Calculations on a surface O atom (bonded to 2 Al, and to Al of the adsorbate; accepting an H bond from O; level with the adsorbate-free surface's top heavy atom) beside the adsorbed product of the step O-AlH2(NEtMe2)* + H2O → O-AlH(OH)(NEtMe2)* + H2 (earlier: AlH3(NEtMe2) binds at O-H and loses H as H2) on hydroxylated α-Al2O3(0001), with 15.3 bridging OH per nm² (coverage 0.73 per nm²) with r2SCAN+rVV10 (remark: the product may have lower forms) yield an O-Al bond length (min) of 1.79 angstrom, a maximum bond distance r_max(O–Al) of 1.90 angstrom, a length of the O-Al bond to the adsorbed species of 1.86 angstrom and an accepted H-bond length (H···acceptor, O donor) of 2.10 angstrom.